Computed values

| crystal | system | method | remark | anharmonicity-corrected wavenumber (Morse model) [cm^-1] |
|---|---|---|---|---|
| hydroxylated (101) face of α-cristobalite SiO2 with 4.9 OH nm⁻² present as single silanols | band of the O-H stretch of hydrogen-bonded OH bonded to Si (one mode per cell) at the reacting site before the step O-MoCl4* + SiH4 → O-MoHCl3* + SiH3Cl (earlier: MoCl5 binds at O-H and loses Cl as HCl), cell area 1.6 nm² | r²SCAN+rVV10 | such values missed their lab check in r2SCAN+rVV10; rough for a hydrogen-bonded group | 3418 |